Simulation summary

compound & symmetry & system & theory & remark & result \\
\hline
NTi2Zn & No. 194 & -1% equibiaxial strain in (0001) & r2SCAN+rVV10 & - & DOS near EF (about ±0.2 eV) 0.533 states/eV per atom; strain energy 2.877 meV/atom; mean in-plane stress σ∥ (positive = tensile) -3.236 GPa \\
Nb2Co & Fmmm & - & optB88-vdW & - & DOS near EF (about ±0.2 eV) 1.162 states/eV per atom; average vF 3.069 10⁵ m/s; spin polarization P close to the Fermi level -3.34 %; highest spin moment of any atom 0.167 Bohr magnetons \\
BaPtZn & No. 187 & - & LDA & - & DOS near EF (about ±0.2 eV) 0.383 states/eV per atom; average vF 5.075 10⁵ m/s \\
SiTi2 & No. 189 & - & PBEsol & - & DOS near EF (about ±0.2 eV) 0.569 states/eV per atom \\
GePb2Sn & No. 156 & -0.8% equibiaxial strain in (0001) & r2SCAN+SOC & - & DOS near EF (about ±0.2 eV) 0.162 states/eV per atom \\
GeSi2Sn & No. 156 & - & r²SCAN & - & DOS near EF (about ±0.2 eV) 0.076 states/eV per atom \\
PtS3SeW & No. 8 & - & r²SCAN & - & DOS near EF (about ±0.2 eV) 0.504 states/eV per atom \\
C2N2TaTi3 & No. 156 & same cell size and shape as TaMo3C2N2 & rev-vdW-DF2 & - & DOS near EF (about ±0.2 eV) 0.570 states/eV per atom \\
Co4Rh & No. 87 & +1% equibiaxial strain in (001) & PBEsol & - & DOS near EF (about ±0.2 eV) 1.279 states/eV per atom; spin polarization P close to the Fermi level -54.33 %; highest spin moment of any atom 1.760 Bohr magnetons \\
Mg2Ga & P4/nmm & - & LDA & - & DOS near EF (about ±0.2 eV) 0.351 states/eV per atom \\
Ru2Si & No. 189 & same cell size and shape as Co2Si & PBEsol+SOC & - & DOS near EF (about ±0.2 eV) 0.590 states/eV per atom \\
N5Ta2V2Zr & No. 156 & same cell size and shape as Ta2NbV2N5 & r²SCAN & - & DOS near EF (about ±0.2 eV) 0.223 states/eV per atom \\
Co4Zn & No. 87 & - & r²SCAN & - & DOS near EF (about ±0.2 eV) 0.682 states/eV per atom; spin polarization P close to the Fermi level -59.18 %; highest spin moment of any atom 1.836 Bohr magnetons \\
LaRhP & P63/mmc & - & PBEsol & doubtful: the average over energy may be far from the value at the Fermi level itself, and can even change the other way & DOS near EF (about ±0.2 eV) 0.871 states/eV per atom \\
CuMo2Ti3 & No. 123 & - & LDA & - & DOS near EF (about ±0.2 eV) 1.065 states/eV per atom \\
Pt2RhSn & No. 123 & -1.2% axial strain in the [110] direction & r2SCAN+SOC & - & DOS near EF (about ±0.2 eV) 0.593 states/eV per atom; average vF 3.051 10⁵ m/s; strain energy 1.979 meV/atom; uniaxial stress (+ tensile, − compressive) -3.528 GPa \\
AuGe2LaMg & No. 119 & - & r2SCAN+SOC & - & DOS near EF (about ±0.2 eV) 0.449 states/eV per atom \\
LaZnGa & Ima2 & - & vdW-DF2 & - & DOS near EF (about ±0.2 eV) 0.504 states/eV per atom \\
Co2Ga2Ge & No. 164 & - & r²SCAN & - & DOS near EF (about ±0.2 eV) 0.634 states/eV per atom \\
GeSi5Sn4 & No. 160 & pressure: 2 GPa & rev-vdW-DF2 & - & DOS near EF (about ±0.2 eV) 0.029 states/eV per atom \\
GeNi2Si5Sr2 & No. 38 & pressure: 6 GPa & vdW-DF-cx & - & DOS near EF (about ±0.2 eV) 0.296 states/eV per atom \\
PdV & No. 123 & - & PBEsol & - & DOS near EF (about ±0.2 eV) 0.923 states/eV per atom; average vF 3.923 10⁵ m/s; G_Hill 105.2 GPa; Hill-averaged Young's modulus 272.6 GPa; C11 433.8 GPa; C12 78.23 GPa \\
Cu2Pt3 & P-3m1 & - & PBEsol & - & DOS near EF (about ±0.2 eV) 1.433 states/eV per atom; C11 249.5 GPa; C12 229.1 GPa; C13 143.4 GPa; C33 340.4 GPa; C44 36.23 GPa \\
MoCu2Al & P2/m & on the lattice of TiCu2Al & r²SCAN & - & DOS near EF (about ±0.2 eV) 0.500 states/eV per atom; polarization-averaged intraband plasma energy 4.429 eV; direction-averaged ρλ 12.48 10⁻¹⁶ Ω m² \\
BiNi6V & No. 123 & - & rSCAN & doubtful: the average over energy may be far from the value at the Fermi level itself, and can even change the other way & DOS near EF (about ±0.2 eV) 0.752 states/eV per atom \\
PtSnSr & No. 129 & - & r²SCAN & - & DOS near EF (about ±0.2 eV) 0.616 states/eV per atom; polarization-averaged intraband plasma energy 4.001 eV; intraband plasma energy for polarisation parallel to the basal plane 4.615 eV; c-axis unscreened plasma energy 2.331 eV; direction-averaged ρλ 16.27 10⁻¹⁶ Ω m²; product of resistivity and electron mean free path in the ab plane 12.34 10⁻¹⁶ Ω m² \\
Se3Ti2 & No. 167 & +0.5% equibiaxial strain in (0001) & r²SCAN & - & DOS near EF (about ±0.2 eV) 0.559 states/eV per atom; strain energy 0.139 meV/atom; mean in-plane stress σ∥ (positive = tensile) 0.499 GPa \\
HfSiZr & No. 129 & - & HSE06 & - & DOS near EF (about ±0.2 eV) 0.509 states/eV per atom; G_Hill 63.51 GPa; Hill-averaged Young's modulus 163.4 GPa; C11 163.1 GPa; C12 107.2 GPa; C13 81.23 GPa \\
NSnTi2 & No. 160 & - & WC & - & DOS near EF (about ±0.2 eV) 0.615 states/eV per atom; average vF 3.591 10⁵ m/s \\
TiNi2Pb & Fm-3m & on the lattice of TiNi2Sn & r2SCAN+rVV10 & - & DOS near EF (about ±0.2 eV) 0.565 states/eV per atom; average vF 3.585 10⁵ m/s; highest spin moment of any atom 0.000 Bohr magnetons \\
NiPd2Sc3 & No. 123 & -2% axial strain in the [110] direction & r²SCAN & - & DOS near EF (about ±0.2 eV) 0.582 states/eV per atom; uniaxial stress (+ tensile, − compressive) -2.342 GPa \\
AlNiSc2 & No. 123 & - & vdW-DF2 & - & DOS near EF (about ±0.2 eV) 0.666 states/eV per atom; average vF 2.977 10⁵ m/s \\